the aqueous cleavage of the B-N bond of B(OH)2-NHBH2 (a cluster model of boron nitride) by water (helped by H3PO4), 3 further explicit waters, etchant at 1 mol/L, an alternative to the lowest path found, associative path by ωB97M-V/SMD//B3LYP-D4 (remark: this method missed its lab check) -> effective activation Gibbs energy at 25 °C (maximum rise above the lowest preceding minimum, reactants included) 88.3 kJ mol⁻¹
the aqueous cleavage of the Sn-O bond of Sn(OH)3-OSn(OH)3 (a cluster model of SnO2) by water, 3 further explicit waters, in pure water, hydrolysis by ωB97M-V/SMD//B3LYP-D4 (remark: this method missed its lab check; the metal has fewer neighbors than in many solids, so may react far more easily than its film; the metal may hold too few waters; ωB97M-V's barriers on metals are below measured ones; forms with a further bridge, which can be much lower, were left out) -> effective activation Gibbs energy at 25 °C (maximum rise above the lowest preceding minimum, reactants included) 45.2 kJ mol⁻¹, decadic logarithm of the Eyring–Polanyi rate per bond in s⁻¹ at 25 °C in neat water 4.9